Simulation summary

Calculations on magnesium grain-boundary diffusion along the CSL Σ5 (210)[001] symmetric tilt boundary in face-centred cubic iridium with GGA-PBEsol (remark: the same calculation in r2SCAN missed its lab check) yield an energy of the segregated solute minus that at its most stable site in bulk Ir of -0.60 eV.
Calculations on O diffusion along the coincidence interface of Ir(111) with O-terminated α-quartz SiO2(0001) (13:4 lattice match, 13.9° rotation, strains of -0.4% and -0.4% in SiO$_{2}$) with r²SCAN (remark: this method missed its lab check; an idealized interface; metastable, as the host can rebuild around the defect) yield an energy of the segregated solute minus that at its most stable site in bulk Ir of -2.92 eV.